DFT results

ZnCdMg2Se4 (No. 115) | PET-OMat-S+D3(BJ) (machine-learned potential) | bulk elastic modulus: 52 GPa
Y2O2Te (No. 139), (110) plane strained biaxially by -1.6% | GGA-PBEsol | cell volume per atom: 18.2 Å³/atom
CsK3Cl4 (Cmmm), +3% biaxial strain in the (010) plane | r2SCAN+D4 | strain-induced change in total energy: 7.879 meV per atom | mean in-plane normal stress in the tension-positive convention: 1.136 GPa
BaSrPdAl (R3m) | HSE | formation energy from the elements: -0.51 eV per atom
ZrPtGe (F-43m) | TM | directionally averaged hole effective mass (harmonic mean): 0.407 mₑ
HgSe (No. 136) | PET-MAD-S 1.6 (machine-learned potential) | formation energy from the elements: -0.22 eV per atom [experiment: HgSe (sphalerite, F-43m): formation enthalpy -59.413 kJ/mol (298 K)]
Al5Ag (No. 10) | r²SCAN | lattice constant a: 4.845 Å | lattice constant b: 2.852 Å | c lattice constant: 7.026 Å | ρ_calc: 4.152 g cm⁻³ | average distance from each atom to its closest neighbor: 2.802 Å | angle between the a and c axes of the conventional cell: 90.31 degrees
AlBPSb (No. 156) | SevenNet-l3i5 (machine-learned potential) | Voigt–Reuss–Hill shear modulus: 37.17 GPa | Hill-averaged Young's modulus: 96.44 GPa | single-crystal elastic constant C11: 122.3 GPa | single-crystal elastic constant C12: 49.87 GPa | single-crystal elastic constant C13: 48.15 GPa | single-crystal elastic constant C33: 188.2 GPa
Zn2AgZr (No. 225) | PBEsol+SOC | min. optical phonon freq. at Γ (imag. as negative): 128.2 cm⁻¹
AgBaAs (P-6m2) | DFT-LDA | formation energy from the elements: -0.79 eV per atom
BaSrAu4Ag2Zn4 (C2/m), at 1.5 GPa | GGA-PBEsol | min. optical phonon freq. at Γ (imag. as negative): 37.45 cm⁻¹
InNH2 (R3m) | PBEsol on HSE06 bands + spin-orbit coupling (remark: doubtful: the k-mesh, or the interpolation on it, may be too coarse) | directionally averaged electron mobility at room temperature: 139.0 cm²/Vs | electron mobility (⊥ c, 300 K): 147.6 cm²/Vs
Ta2NbCN2 (Ama2) | HISS+SOC | density of states N(E) averaged over approximately EF ± 0.4 eV: 0.168 states/eV per atom
Sc2Zr4C3 (No. 12) | optPBE-vdW | cell volume per atom: 17.4 Å³/atom
ZnGaCu (No. 129), with the lattice vectors of CuGaAl | DFT-LDA | density of states N(E) averaged over approximately EF ± 0.2 eV: 0.328 states/eV per atom
Ti2HfSiO8 (No. 35) | GGA-PBEsol (remark: without LO-TO splitting) | top zone-centre optical mode: 825 cm⁻¹
NbYN2 (No. 166) | HSE | min. optical phonon freq. at Γ (imag. as negative): 144.7 cm⁻¹
Cu2SrGe (No. 166) | MACE-MPA-0 (machine-learned potential) | formation energy from the elements: -0.28 eV per atom
RhIr2V (No. 123), (110) plane strained biaxially by -1% | r2SCAN+SOC | cell volume per atom: 13.5 Å³/atom
Ac4N2Se3 (No. 12) | r²SCAN (remark: doubtful: this method may have relaxed the cell to another structure than the given one) | mean clamped-ion dielectric constant: 5.948
RbCsH4N2 (No. 6), (001) plane strained biaxially by +3% | PET-MAD-S 1.6+D3(BJ) (machine-learned potential) | strain-induced change in total energy: 2.335 meV per atom | mean in-plane normal stress in the tension-positive convention: 0.765 GPa
NbZn2Al3 (P4/mmm) | r²SCAN | cell volume per atom: 15.8 Å³/atom
ordered HgSe0.5Te0.5 (No. 31) | r²SCAN | min. optical phonon freq. at Γ (imag. as negative): 12.66 cm⁻¹ | orientation-averaged phonon thermal conductivity at room temperature: 0.519 W/(m K) | κl,avg (300 K, no isotope scattering): 0.519 W/(m K)
CdPtTaLi (No. 216) | GGA-PBEsol (remark: without LO-TO splitting) | top zone-centre optical mode: 400 cm⁻¹